Computed values

Task: estimate the B3LYP-D4/C-PCM with 12 explicit outer waters result for the neutral complex [ReO₃Cl(H₂O)₂] in water (octahedral, S = 0).
Answer: average first-shell Re–Cl distance 2.476 Å, mean Re=O distance 1.721 Å, mean Re–O(H2O) bond length 2.220 Å, number of solute–H···OH₂ hydrogen bonds to the outer waters 4 and number of hydrogen bonds accepted from outer-sphere water molecules 3